Simulation summary

MoSeTe, neutral Se-on-Mo antisite in a sheet, 36-atom cell by PBE → thickness t measured between outermost atomic centres 3.695 Å, mean radial shift ⟨Δr⟩ of the defect's first neighbours (negative if inward) 0.156 Å, maximum host-atom displacement 0.343 Å
Al3InGa2As6 (P1) by PBE → formation energy from the elements -0.38 eV/atom